Simulation summary

With r²SCAN on HSE06 geometries, we obtain for Re on Al's site in wurtzite AlN in P63mc (charge -1, spin 5/2, about C3v symmetry, nucleus: Al with 4 N at 1.88 to 1.90 Å, 5.3 Å from the atom with the most spin, mean of 6 alike) a quadrupole coupling constant C<sub>Q</sub>(²⁷Al) of 2.04 MHz and a Voronoi spin population of the atom of 0.003 electrons.

With HSE06, we obtain for a complex of oxygen-site fluorine and oxygen-site chlorine in alpha-Al<sub>2</sub>O<sub>3</sub> in R-3c, No. 167 (charge -1, spin 1/2, about C1 symmetry, nucleus: Al with 5 O at 1.83 to 2.14 Å, 2.48 Å from the atom with the most spin) (remark: this charge is never the stable one) a quadrupole coupling constant C<sub>Q</sub>(²⁷Al) of -13.2 MHz, an EFG asymmetry parameter η of 0.60, a Voronoi spin population of the atom of 0.153 electrons, an integrated s spin density inside the atomic PAW sphere of 0.044 electrons, a N<sub>p</sub>↑ − N<sub>p</sub>↓ in the atom's PAW sphere of 0.038 electrons and an atomic d spin population ρ<sub>d</sub> (PAW sphere) of 0.010 electrons.